Y4SeTe2 in R-3m, no. 166 | MACE-MPA-0 (machine-learned potential) | frequency of the lowest Γ-point optical mode (negative values denote imaginary frequencies): 59.29 cm^-1
ordered CdS0.75Se0.25 in Pmc2_1, no. 26 | DFT-PBEsol | volume per atom: 26 Å3/atom
C16H4Br4N4 in P-1, no. 2, +2.4% (100) biaxial strain | HSE06+D3 | longest Br bond length in the first coordination shell: 1.874 angstrom | ε_zz (z normal to the (100) plane): -2.756 %
Zr2OF5 in I4/mmm, no. 139 | DFT-PBEsol | power reflection coefficient at 589 nm: 0.444 % | n at 589 nm: 1.083 | k at 589 nm: 0.111 | n at 193 nm: 1.490 | k at 193 nm: 0.595